Computed values

Formula & System & Theory & Remark & Reactant adsorption energy (negative if bound) [eV] & Reaction energy from separated reactants to separated products [eV] & Energy of the adsorbed products relative to the separated reactants, before desorption [eV] & Desorption energy of the gaseous product [eV] \\
\hline
otherwise H-covered GaN(0001) & reaction Zn(C2H5)2(g) + NH2* → NH(ZnC2H5)* + C2H6(g) (exchange with a surface group; the two bonds swap partners) at a surface Ga atom, H on three top atoms in four, a neighbouring Ga bears H, 1.05 nm² cell & RPBE//r2SCAN+rVV10 & not checked against measurements; the surface rearranged as it relaxed & 0.56 & -0.36 & 0.00 & -0.36 \\